Calculated properties

Within HSE06, a defect pair of substitutional P on the Si site and H at an interstitial site (P<sub>Si</sub>–H<sub>i</sub>) in sinoite (disilicon dinitride oxide) (ground-state configuration in each charge state) (remark: not checked against measurements) is found to have a (0/-2) CTL above the VBM of 5.21 eV, a pressure coefficient of ε(0/-2) − E<sub>V</sub> of 61 meV/GPa and a pressure coefficient of the (0/-2) transition level relative to the conduction band, as depth below the CBM of -3 meV/GPa.